Simulation summary

Compound & System & Functional & Shortest Ir–Ir bond length [Å] & Longest Ir–Ir bond length [Å] & Distance from surface Ir to the bonded O atom of the adsorbate [Å] \\
\hline
Ir(111) (clean surface) & surface Ir atom (bonded to 9 Ir, and to O of the adsorbate; 0.1 Å above the adsorbate-free surface's top heavy atom; one of 3 alike) beside adsorbed atomic O, coverage 0.98 per nm² & r²SCAN+rVV10 & 2.67 & 2.78 & 2.03 \\